Computed values

Q: What does transition-state theory on rev-vdW-DF2//r2SCAN+rVV10 give for HfCl4 adsorbed on a full inhibitor layer of acetic acid (bound by AcOH → C2H3O2* + ½ H2; 5.2 per nm²), less one molecule per cell, on clean c-TaN(100), distorted (surface cell area 1.54 nm²) (remark: not checked against measurements; its electronic state is in doubt; the ideal slab's distortion is peculiar to this cell; with estimated vibrations)?
A: The Arrhenius activation energy of molecular desorption (250 °C) is 2.48 eV, the log10 of the rate constant of molecular desorption in s⁻¹ (150 °C) is -11.6, the log10 of the rate constant of molecular desorption in s⁻¹ (250 °C) is -5.9 and the log10 of the rate constant of molecular desorption in s⁻¹ (350 °C) is -2.1.

Task: estimate the transition-state theory on ωB97M-V//r2SCAN+rVV10 result for the reaction O-[C5H10F3Si]* + Ru(EtCp)2 → O-Ru(EtCp)* + [C5H10F3Si]EtCp (Ru(EtCp)2 = bis(ethylcyclopentadienyl)ruthenium) at a full inhibitor layer of (dimethylamino)dimethyl(3,3,3-trifluoropropyl)silane (bound by SiMe2(C2H4CF3)(NMe2) + H* → SiC5H10F3* + C2H7N; 2.1 per nm²) on amorphous SiO2 with 4.1 OH per nm² (1.45 nm² cell, gas at 10 Pa) (remark: not checked against measurements; a higher saddle may lie on the way; one patch of a glass that a learned potential made; the slab has a lower form; with estimated vibrations).
Answer: log10 of the net rate per site in s⁻¹, ignoring competing reactions (150 °C) -42.1, log10 of the net rate per site in s⁻¹, ignoring competing reactions (250 °C) -33.2 and log10 of the net rate per site in s⁻¹, ignoring competing reactions (350 °C) -27.3

Q: What does transition-state theory on rev-vdW-DF2//r2SCAN+rVV10 give for bis(ethylcyclopentadienyl)ruthenium adsorbed on Si0.5Ge0.5(100), with OH on each dimer's Si and H on its Ge, on alternate sides of the row (1.22 nm² cell) (remark: not checked against measurements; one random arrangement of the alloy)?
A: The Arrhenius activation energy of molecular desorption (250 °C) is 0.78 eV, the log10 of the rate constant of molecular desorption in s⁻¹ (150 °C) is 8.1, the log10 of the rate constant of molecular desorption in s⁻¹ (250 °C) is 9.9, the log10 of the rate constant of molecular desorption in s⁻¹ (350 °C) is 11.1 and the log10 of the rate constant of molecular desorption in s⁻¹ (450 °C) is 11.9.

Q: What does transition-state theory on optB88-vdW//r2SCAN+rVV10 give for H2O adsorbed on a full inhibitor layer of trimethoxy(phenyl)silane (bound by SiPh(OMe)3 → SiC9H13O3* + ½ H2; 1.3 per nm²) on clean tungsten (110) surface (1.48 nm² periodic slab, gas held at 10 Pa) (remark: r2SCAN+rVV10 missed its lab check on layers' densities and losses; includes a rearrangement of the surface; some of the layer's molecules broke further as it was packed)?
A: The log10 of the equilibrium fractional coverage by the intact molecule, ignoring reactions (250 °C) is -4.4.

Task: estimate the transition-state theory on ωB97M-V//r2SCAN+rVV10 result for the reaction O-H* + Hf(NMe2)4 → O-Hf(NMe2)3* + HNMe2 (Hf(NMe2)4 = tetrakis(dimethylamido)hafnium) at a full inhibitor layer of p-toluidine (bound by toluidine + OH* → C7H8N* + H2O; 4.2 per nm²) on amorphous HfO₂ surface with an OH density of 6.7 nm⁻² (1.19 nm² periodic slab, gas held at 10 Pa) (remark: not checked against measurements; from a constrained structure, not a true saddle; one patch of a glass that a learned potential made; the final products' energy is unknown; with estimated vibrations).
Answer: log10 of the net rate per site in s⁻¹, ignoring competing reactions (150 °C) -65.1, log10 of the net rate per site in s⁻¹, ignoring competing reactions (250 °C) -53.7 and log10 of the net rate per site in s⁻¹, ignoring competing reactions (350 °C) -45.9

Q: What does transition-state theory on rev-vdW-DF2//r2SCAN+rVV10 give for the reaction MoOCl4 → MoOCl3* + Cl* on clean ruthenium (10-10) surface (0.92 nm² periodic slab, gas held at 10 Pa) (remark: this method missed its lab check on sticking probabilities; a bond of the adsorbed molecule is much longer than in the gas; its electronic state is in doubt; other bonds change too; r2SCAN+rVV10's magnetism here may be an artefact)?
A: The log10 of the net rate per site in s⁻¹, ignoring competing reactions (150 °C) is 4.2, the log10 of the net rate per site in s⁻¹, ignoring competing reactions (250 °C) is 4.2, the log10 of the net rate per site in s⁻¹, ignoring competing reactions (350 °C) is 4.1 and the log10 of the net rate per site in s⁻¹, ignoring competing reactions (450 °C) is 4.1.

Task: estimate the transition-state theory on optB88-vdW//r2SCAN+rVV10 result for the reaction [C4H7O]* + MoF6 → F* + [C4H7O]MoF5* at a full inhibitor layer of butanal (bound by butanal → C4H7O* + ½ H2; 5.9 per nm²), less one molecule per cell, on bare Mo(110) (1.54 nm² cell, gas at 10 Pa) (remark: not checked against measurements; from a constrained structure, not a true saddle; the adsorbed precursor is ionized, so this holds only at about one per cell; with estimated vibrations).
Answer: log10 of the rate constant of the reaction from the adsorbed state in s⁻¹ (400 °C) 5.5

Q: What does transition-state theory on optB88-vdW//r2SCAN+rVV10 give for the reaction [C6H6N]* + Ru(chd)(CO)3 → [C6H6N]Ru(chd)(CO)2* + CO (Ru(chd)(CO)3 = tricarbonyl(1,3-cyclohexadiene)ruthenium) at a full inhibitor layer of aniline (bound by aniline → C6H6N* + ½ H2; 4.5 per nm²) on clean (100)-oriented TiN surface (1.78 nm² periodic slab, gas held at 10 Pa) (remark: not checked against measurements; from a constrained structure, not a true saddle; the final products' energy is unknown; with estimated vibrations)?
A: The log10 of the net rate per site in s⁻¹, ignoring competing reactions (150 °C) is -53.3, the log10 of the net rate per site in s⁻¹, ignoring competing reactions (250 °C) is -43.6 and the log10 of the net rate per site in s⁻¹, ignoring competing reactions (350 °C) is -37.1.

Q: What does transition-state theory on optB88-vdW//r2SCAN+rVV10 give for the reaction O-H* + MoCl5 → O-MoCl4* + HCl on hydroxylated rutile SnO₂(110) (4.7 terminal and 4.7 bridging OH per nm²) (1.29 nm² periodic slab, gas held at 10 Pa) (remark: r2SCAN+rVV10 missed its lab check on sticking probabilities; includes a surface proton's move; other bonds change too; sensitive to the slab's thickness; the saddle may be that of another motion)?
A: The log10 of the net rate per site in s⁻¹, ignoring competing reactions (150 °C) is 4.1, the log10 of the net rate per site in s⁻¹, ignoring competing reactions (250 °C) is 4.1, the log10 of the net rate per site in s⁻¹, ignoring competing reactions (350 °C) is 4.1 and the log10 of the net rate per site in s⁻¹, ignoring competing reactions (450 °C) is 4.1.

Task: estimate the r2SCAN+rVV10 result for the reaction Mo(CO)6 → Mo(CO)5* + CO at a full inhibitor layer of octylphosphonic acid (bound by OctPO3H2 → OctPO3H2*; 4.5 per nm²), less one molecule per cell, on amorphous Al2O3 with 7.2 OH per nm² (1.11 nm² cell) (remark: not checked against measurements; a higher saddle may lie on the way; an unconfirmed saddle; one patch of a glass that a learned potential made; the reference layer relaxed to a lower form; the slab has a lower form).
Answer: transition-state energy (relative to the separated reactants) 1.80 eV and activation barrier (from the adsorbed state) 2.41 eV

Q: What does transition-state theory on rev-vdW-DF2//r2SCAN+rVV10 give for the reaction Ru(tmm)(CO)3 → Ru(CO)3* + tmm* (Ru(tmm)(CO)3 = tricarbonyl(trimethylenemethane)ruthenium) at a full inhibitor layer of butanoic acid (bound by nPrCOOH → C4H7O2* + ½ H2; 6.1 per nm²) on clean copper (111) surface (1.48 nm² periodic slab, gas held at 10 Pa) (remark: not checked against measurements; a surface atom is drawn up, over an unknown barrier; from a constrained structure, not a true saddle; its electronic state is in doubt; the inhibitors move aside, over an unknown barrier; with estimated vibrations)?
A: The Arrhenius activation energy of the reaction from the adsorbed state (250 °C) is 3.53 eV, the log10 of the rate constant of the reaction from the adsorbed state in s⁻¹ (250 °C) is -20.7 and the log10 of the reaction probability per collision (250 °C) is -36.2.

Task: estimate the RPBE//r2SCAN+rVV10 result for the reaction SiMe3(NMe2) → SiMe3* + NMe2* (SiMe3(NMe2) = (dimethylamino)trimethylsilane) on bare β-Mo2N(001) (surface cell area 1.44 nm²) (remark: not checked against measurements; its electronic state is in doubt; r2SCAN+rVV10's magnetism here may be an artefact; the path was followed in a higher electronic state; the slab has a lower form).
Answer: reaction energy (from the separated reactants to the adsorbed products) 1.00 eV